compound  case  theory  remark  result
tetragonal (P42/nmc) Hf0.5Zr0.5O2 with Ba on 3.12% of the cation sites and compensating vacancies on 1.56% of the O sites  clamped to the polar phase's (111) plane at -1% biaxial strain, in its own lowest orientation, one quasi-random Zr16Hf15BaO63 cell  GGA-PBEsol  the same calculation in r2SCAN+rVV10 missed its lab check; the tetragonal cell is distorted, and is tetragonal only on average  mean static permittivity (at fixed strain) 30.7; static permittivity normal to the film (at fixed strain, with its fourfold axis at about 55° to the film's normal) 31.6; lowest principal static permittivity (at fixed strain) 28.0; middle principal static permittivity (at fixed strain) 31.3; highest principal static permittivity (at fixed strain) 32.9
TiO2 in the rutile structure with Sc on 2 of the Ti sites and H on 2 of the interstitial sites in 8 formula units  lowest-energy configuration found, relaxed to zero stress, space group P1, ideal rutile axes with a ≤ b, single domain at 0 K and constant strain  LDA  the same calculation in r2SCAN+rVV10 missed its lab check; undoped rutile TiO2 comes out much too soft  mean static permittivity 46.6; static permittivity along a 44.1; static permittivity along b 49.3; static permittivity along c 46.5
tetragonal (P42/nmc) Hf0.5Zr0.5O2 with Sc on 6.25% of the cation sites and compensating vacancies on 1.56% of the O sites  clamped to the polar phase's (001) plane at -1% biaxial strain, in its own lowest orientation, one quasi-random Hf15Zr15Sc2O63 cell  GGA-PBEsol  the same calculation in r2SCAN+rVV10 missed its lab check  mean static permittivity (at fixed strain) 51.9; static permittivity normal to the film (at fixed strain, with its fourfold axis in the film's plane) 69.8; lowest principal static permittivity (at fixed strain) 20.1; middle principal static permittivity (at fixed strain) 63.3; highest principal static permittivity (at fixed strain) 72.3
Ge-substituted rutile TiO2 (1 Ge_Ti per 8-f.u. cell)  pseudomorphic (101) film on RuO2, single-domain P-1 phase, ideal rutile frame, at 0 K and constant strain  r2SCAN+rVV10 with PBEsol's Born charges and ε∞  this method missed its lab check; undoped rutile TiO2 comes out much too soft  mean static permittivity 128; static permittivity normal to the film 147; static permittivity along a 138; static permittivity along b 109; static permittivity along c 138
Hf0.5Zr0.5O2 with the monoclinic P21/c structure and dual cation substitution by Gd (3.12%) and Ta (3.12%)  zero stress, one Hf15Zr15GdTaO64 special quasirandom structure (SQS)  GGA-PBEsol  -  mean static permittivity (at fixed strain) 19.7; lowest principal static permittivity (at fixed strain) 16.1; middle principal static permittivity (at fixed strain) 20.5; highest principal static permittivity (at fixed strain) 22.6
tetragonal (P42/nmc) ZrO2 with Er on 18.8% of the cation sites and compensating vacancies on 4.69% of the O sites  stress-free, one quasi-random Zr26Er6O61 cell  LDA  the same calculation in r2SCAN+rVV10 missed its lab check; the tetragonal cell is distorted, and is tetragonal only on average; nearer to cubic than to tetragonal  mean static permittivity (at fixed strain) 30.9; lowest principal static permittivity (at fixed strain) 28.5; middle principal static permittivity (at fixed strain) 29.8; highest principal static permittivity (at fixed strain) 34.3
P21/c Hf0.5Zr0.5O2 co-doped with 6.25% Nb on the cation sublattice and 3.12% N on the anion sublattice  zero stress, one Hf15Zr15Nb2O62N2 special quasirandom structure (SQS)  LDA  -  mean static permittivity (at fixed strain) 19.2; lowest principal static permittivity (at fixed strain) 15.6; middle principal static permittivity (at fixed strain) 20.1; highest principal static permittivity (at fixed strain) 21.8
ZrO2 with the monoclinic P21/c structure and dual cation substitution by Sc (12.5%) and Ta (12.5%)  zero stress, one Zr24Sc4Ta4O64 special quasirandom structure (SQS)  r²SCAN  -  mean static permittivity (at fixed strain) 20.6; lowest principal static permittivity (at fixed strain) 16.7; middle principal static permittivity (at fixed strain) 21.5; highest principal static permittivity (at fixed strain) 23.5
Sn-substituted rutile TiO2 (1 Sn_Ti per 8-f.u. cell)  (110) film at +2% biaxial strain, space group Cm, the ideal rutile cell's axes a ≤ b, single domain at 0 K and fixed strain  LDA  the same calculation in r2SCAN+rVV10 missed its lab check; the cell is polar, so this may be a frozen ferroelectric's response; undoped rutile TiO2 comes out much too soft  mean static permittivity 216; static permittivity normal to the film 86.9; static permittivity along a 143; static permittivity along b 143; static permittivity along c 360
polar Pca2₁ phase of Hf0.5Zr0.5O2 with 6.25 cat.% Ce  (001) film, ε_xx = ε_yy = +1%, single SQS cell (Hf15Zr15Ce2O64)  GGA-PBEsol  not checked against measurements  mean static permittivity (at fixed strain) 26.7; static permittivity normal to the film (at fixed strain) 27.3; mean optical permittivity 5.50; static permittivity along the long axis a (at fixed strain) 23.1; static permittivity along b (at fixed strain) 29.7; static permittivity along the polar axis c (at fixed strain) 27.3
HfO2:Gd,Si (P21/c monoclinic), Gd on 6.25% and Si on 3.12% of cation sites, compensating vacancies on 1.56% of O sites  zero stress, one Hf29Gd2SiO63 special quasirandom structure (SQS)  GGA-PBEsol  -  mean static permittivity (at fixed strain) 18.4; lowest principal static permittivity (at fixed strain) 15.6; middle principal static permittivity (at fixed strain) 18.4; highest principal static permittivity (at fixed strain) 21.1
La-doped tetragonal (P42/nmc) Hf0.5Zr0.5O2 with La on 12.5% of cation sites and compensating vacancies on 3.12% of O sites  zero stress, one Hf14Zr14La4O62 special quasirandom structure (SQS)  r²SCAN  the same calculation in r2SCAN+rVV10 missed its lab check; the tetragonal cell is distorted, and is tetragonal only on average  mean static permittivity (at fixed strain) 39.9; lowest principal static permittivity (at fixed strain) 30.1; middle principal static permittivity (at fixed strain) 40.5; highest principal static permittivity (at fixed strain) 49.2
monoclinic (P21/c) Hf0.5Zr0.5O2 with Mg on 3.12% of the cation sites and compensating vacancies on 1.56% of the O sites  clamped to the polar phase's (001) plane at +3% biaxial strain, in its own lowest orientation, one quasi-random Zr16Hf15MgO63 cell  GGA-PBEsol  not checked against measurements  mean static permittivity (at fixed strain) 19.6; static permittivity normal to the film (at fixed strain, with its long axis in the film's plane and its twofold axis in the film's plane) 21.5; mean optical permittivity 5.04; lowest principal static permittivity (at fixed strain) 16.7; middle principal static permittivity (at fixed strain) 20.4; highest principal static permittivity (at fixed strain) 21.6
polar orthorhombic (Pca21) ZrO2 with Be on 6.25% of the cation sites and compensating vacancies on 3.12% of the O sites  stress-free, one quasi-random Zr30Be2O62 cell  LDA  -  mean static permittivity (at fixed strain) 22.8; static permittivity along the long axis a (at fixed strain) 20.1; static permittivity along b (at fixed strain) 24.2; static permittivity along the polar axis c (at fixed strain) 24.2
Be-doped tetragonal (P42/nmc) HfO2 with Be on 3.12% of cation sites and compensating vacancies on 1.56% of O sites  in-plane lattice fixed to the polar phase's (111) plane at 0% biaxial strain, most stable orientation of this phase, one Hf31BeO63 special quasirandom structure  LDA  the same calculation in r2SCAN+rVV10 missed its lab check; the tetragonal cell is distorted, and is tetragonal only on average; linear only in small fields  mean static permittivity (at fixed strain) 43.2; static permittivity normal to the film (at fixed strain, with its fourfold axis at about 55° to the film's normal) 46.3; lowest principal static permittivity (at fixed strain) 20.0; middle principal static permittivity (at fixed strain) 48.6; highest principal static permittivity (at fixed strain) 61.0
tetragonal (P42/nmc) ZrO2 with Gd on 12.5% of the cation sites and Nb on 12.5% of the cation sites  stress-free, one quasi-random Zr24Gd4Nb4O64 cell  r2SCAN+rVV10  this method missed its lab check  mean static permittivity (at fixed strain) 35.8; lowest principal static permittivity (at fixed strain) 23.1; middle principal static permittivity (at fixed strain) 41.0; highest principal static permittivity (at fixed strain) 43.3